Calculated properties

Task: estimate the r²SCAN+rVV10 result for RbTbCdTe3 [Cmcm].
Answer: occupation n_4p per Rb atom 6.0, centre of gravity of the occupied Rb 4p states with respect to the top of the valence band -11.20 eV, occupation n_5d per Tb atom 1.9, occupation n_4d per Cd atom 10, centre of gravity of the occupied Cd 4d states with respect to the top of the valence band -8.57 eV and occupation n_5s per Te atom 1.8

Q: What does r²SCAN+rVV10 give for Nb2SeS3 [R-3m]?
A: The spectral reflectance R(λ) at 450 nm is 19 %, the spectral reflectance R(λ) at 550 nm is 29 %, the spectral reflectance R(λ) at 633 nm is 41 % and the spectral reflectance R(λ) at 650 nm is 42 %.

Q: What does r2SCAN give for LiBa$_4$CuO$_4$(CO$_3$)$_2$ [I-42m, tetragonal]?
A: The m* of holes parallel to the (001) plane is 1.4 m_0.

Q: What does r2SCAN give for NiAuBi2 [P-3m1]?
A: The spectral reflectance R(λ) at 450 nm is 67 %, the spectral reflectance R(λ) at 550 nm is 65 %, the spectral reflectance R(λ) at 633 nm is 64 % and the spectral reflectance R(λ) at 650 nm is 65 %.